crystal, space group, system, method, remark, result
InGaZnO4, -, "recoiling O atom, layered, Ga/Zn-ordered structure, axes b < a < c, bonded to 1 Ga and 3 In, 182-atom cell at 0 K, kicked along [-0.93 1 -0.13], 51° from pointing at a bonded neighbour, on a line that passes 0.7 Å from the O atom 3.3 Å ahead, one trajectory after a recoil of 20.6 eV", r2SCAN molecular dynamics, "may be off, as a trajectory didn't conserve energy well", excess potential energy over the defect-free crystal at t = 28.31 fs 10.14 eV; excess potential energy over the defect-free crystal at t = 41.35 fs 11.44 eV; excess potential energy over the defect-free crystal at t = 62.16 fs 13.54 eV; excess potential energy over the defect-free crystal at t = 92.79 fs 15.32 eV; excess potential energy over the defect-free crystal at t = 140.37 fs 14.30 eV; excess potential energy over the defect-free crystal at t = 207.97 fs 13.26 eV
the first intermediate in the aqueous cleavage of the Ta-N bond of TaO(OH)2-NHTaO(OH)2 (a cluster model of the oxidised surface of a nitride of Ta) by H3PO4, -, "3 further explicit waters, etchant at 1 mol/L, a path on which the metal first binds the new group; at this point: with the bond whole and a new group other than water on the metal", ωB97M-V/SMD//B3LYP-D4, -, Ta–N(leaving group) Wiberg bond index 0.50; intrinsic atomic orbital (IAO) charge on the Ta center 1.98 e; intrinsic atomic orbital (IAO) charge of the departing nitrogen -0.95 e
"amorphous mixed oxide of indium, gallium and zinc in the atomic proportions 1:3:6", -, "O atom (bonded to 1 In, 1 Ga and 1 Zn; 2.59 Å from the defect) at an O vacancy (charge 0; the missing O was bonded to 1 Ga and 3 Zn; nearest metals Zn at 1.5 Å, Ga at 1.6 Å, Zn at 2.0 Å, Zn at 2.7 Å and Zn at 3.5 Å)", LAK on r2SCAN geometries, such values missed their lab check; a learned potential made the glass, ¹⁷O NMR quadrupolar coupling parameter C_Q 4.92 MHz
substitutional chlorine impurity (Cl_O) in an amorphous oxide of In and Ga in the atomic ratio 1:2, -, "at an O site originally bonded to Ga at 1.86 Å, Ga at 1.87 Å, Ga at 2.06 Å", HSE06, a learned potential made the glass; not checked against measurements; one site in one model; includes a lasting rearrangement of the glass, "Fermi level, counted upwards from the conduction band minimum, at which the ion takes two electrons and parts into a neutral O vacancy and a distant ion (charge +1) 0.85 eV"
a single Pt adatom at a B step (with a triangular microfacet) of Hf(0001), -, -, transition-state theory on PBEsol, "the same calculation in r2SCAN+rVV10 missed its lab check on barriers; the prefactor is assumed, and may be tenfold off", Γ_ex per path for step descent at 25 °C 6.7 s⁻¹; Γ_ex per path for step descent at 100 °C 1400 s⁻¹; Γ_ex per path for step descent at 250 °C 580000 s⁻¹; Γ_ex per path for step descent at 400 °C 1.7e+07 s⁻¹
an O vacancy with added S near the interface of amorphous SiO2 on amorphous InGaZnO4, -, 0.3 Å into the amorphous SiO2 from interface 1, HSE06, one site in one model; the passivant doesn't stay bonded at the defect; its depth differs with its charge, "total spin moment in charge state +5 1 μB; minimum bond length at the S atom (S–O bond), charge state +5 1.517 angstrom; IAO-based partial atomic charge on S at total charge +5 1.29 e; largest Hirshfeld-projected spin on any one atom, an S atom, charge state +5 0.56 μB"
amorphous oxide of In and Zn in the atomic ratio 5:1, -, "O atom (bonded to 4 In; 2.93 Å from the defect) at an O vacancy holding two H (charge 0; as two H on metals; the missing O was bonded to 3 In; nearest metals In at 2.0 Å, In at 2.3 Å, In at 2.5 Å, Zn at 2.9 Å and In at 3.4 Å)", r2SCAN, not checked against measurements; a learned potential made the glass; with the core hole its sign may differ, "ΔE_B(O 1s, initial state) with respect to the pristine-film O average -0.11 eV; change in the atom's initial-state O 1s binding energy on introducing the defect -0.02 eV"
wurtzite InN, "P63mc, no. 186", "nitrogen monovacancy (V_N), charge +1, no free-carrier scattering, averaged over directions", PBEsol (partly with r2SCAN force constants) + T-matrix and Boltzmann transport, the same calculation in r2SCAN missed its lab check on dopants that give free carriers; the defect's scattering is probably a little low; the host's gap nearly or wholly closes in this functional; a lower structure may have been missed; this charge state may not be the stable one, "phononic thermal conductivity at room temperature with 1 × 10¹⁷ defects per cubic centimeter 112 W/m-K; 300 K lattice thermal conductivity at a defect density of 1E18 cm-3 107 W/m-K; κ_ph (T = 300 K, n_def = 1 × 10¹⁹ cm⁻³) 81.9 W/m-K; phonon thermal conductivity at room temperature and a defect density of 1 × 10²⁰ cm⁻³ 38.5 W/m-K; lattice thermal conductivity κ_L (300 K, 1e21 defects/cm³) 13.0 W/m-K"
reactant complex of the gas-phase protolysis Pt(MeCp)(CH3)2Cl + HCl → Pt(MeCp)(CH3)Cl2 + CH4, -, singlet, ωB97X-D3(BJ), -, H-C bond distance (bond that forms during the reaction) 3.23 angstrom; MBO(H–C) for the bond formed during the reaction 0.00
amorphous oxide of Ga and Zn in the atomic ratio 1:2, -, "O atom (bonded to 1 Ga and 2 Zn; 3.43 Å from the defect) at interstitial H (charge -1; as a hydroxyl; nearest metals Ga at 2.4 Å, Zn at 2.4 Å, Zn at 2.5 Å, Zn at 2.6 Å and Zn at 2.7 Å)", LAK on r2SCAN geometries, "such values missed their lab check; a learned potential made the glass; metals trap two of the electrons, and in HSE06 such forms are almost never as stable as charge +1; the sign means little, as η is near 1", ¹⁷O NMR quadrupolar coupling parameter C_Q -4.10 MHz
gaseous Si(OEt)3, -, name: triethoxosilicon, binary-encounter-Bethe (BEB) theory on G0W0 levels//ωB97X-D3(BJ), not checked against measurements, Maxwellian-averaged ionization rate coefficient at an electron temperature of 2 eV 5.6e-16 m³/s; Maxwellian-averaged ionization rate coefficient at an electron temperature of 3 eV 4.5e-15 m³/s; Maxwellian-averaged ionization rate coefficient at an electron temperature of 5 eV 3e-14 m³/s; Maxwellian-averaged ionization rate coefficient at an electron temperature of 10 eV 1.7e-13 m³/s
CuI + SiCl3 → Cu + SiCl3I abstraction channel in the gas phase, -, -, ωB97M-V//ωB97X-D3(BJ), this method missed its lab check on activation energies, enthalpy of the doublet transition state relative to the separated reactants at 298 K -29.7 kJ/mol